Calculated properties

Within r2SCAN + Landauer transport, the Ti-doped Σ17(530)[001] symmetric tilt grain boundary in bcc Mo (substitutional solute on the Mo site, 3.46 atoms nm⁻²) (remark: this method missed its lab check on pure metals' clean boundaries; the solute hardly binds there; the solute's site lies off the boundary plane; may not be converged) is found to have an impurity-induced excess boundary resistance (resistance × area) of 0.177 fΩ m², an area-specific resistance of 1.04 fΩ m², a mean electron reflection probability of 55.4 % and a ballistic Landauer conductance per unit area of 0.5344 ×10¹⁵ S/m².